titanium-containing Σ = 7 (321)[-111] symmetrical tilt boundary in face-centred cubic Rh, substituting for Rh, 1.23 solute atoms per nm² by LAK + Landauer transport (remark: the same calculation in r2SCAN missed its lab check on pure metals' clean boundaries; the solute hardly binds there; the solute's site lies off the boundary plane; may not be converged) → solute-induced increase in specific grain boundary resistance 0.031 fΩ m², specific resistance 0.525 fΩ m², mean reflection coefficient for electrons 55.0 %, conductance per area from the Landauer formula 1.047 ×10¹⁵ S/m²
F-decorated (10-13)[1-210] symmetric tilt grain boundary in hcp Ru, substituting for Ru, 2.25 solute atoms per nm² by PBEsol + Landauer transport (remark: the same calculation in r2SCAN missed its lab check on pure metals' clean boundaries; may not be converged) → solute-induced increase in specific grain boundary resistance 0.172 fΩ m², specific resistance 0.492 fΩ m², mean reflection coefficient for electrons 46.2 %, conductance per area from the Landauer formula 0.9392 ×10¹⁵ S/m²